Computed values

CaSn₂Te₃, (001) thin film, slab thickness ca. 13 Å, Miller indices {110} in the underlying cubic lattice, S substitution at the outermost Te positions by DFT (LDA) → electron affinity 4.52 eV
(100)-oriented BaBiLi surface [P4/nmm], 14.9 Å slab by HISS → electron affinity 1.78 eV
RaGa2Br6, neutral Ra vacancy in a sheet, 36-atom cell by HISS → electron affinity 6.51 eV
(010)-oriented CdPb₃SSe₃ surface [Cm], 4.2 Å slab by DFT (r2SCAN) → electron affinity 2.96 eV
(100)-oriented BLaS₃ surface [P2₁/m], 5.0 Å slab by LAK → electron affinity 3.63 eV
(100)-oriented Ruddlesden-Popper Ba₂O₄Zr surface [I4/mmm], 10.4 Å slab by hybrid DFT (HSE06) → electron affinity 0.90 eV
diphosphorus trisulfide [Pmn2₁], isolated sheet, 1L by HSE06+D3 → electron affinity 3.17 eV
WSTe [Pm], sheet, 1 layer by r²SCAN+D3(BJ) → electron affinity 3.76 eV